{"formula": "InGaZnO₄ with an amorphous structure", "case": "O atom (bonded to 3 In and 1 Zn; 3.31 Å from the defect) at an O vacancy holding one H (charge +1; as H on metal; the missing O was bonded to 1 In and 2 Ga; nearest metals Ga at 1.9 Å, Ga at 2.1 Å, In at 2.3 Å, Zn at 2.8 Å and Zn at 3.1 Å)", "xc": "LAK on r²SCAN geometries", "remark": "such values missed their lab check; a learned potential made the glass; includes a lasting rearrangement of the glass", "NQCC C_Q for ¹⁷O [MHz]": -2.29}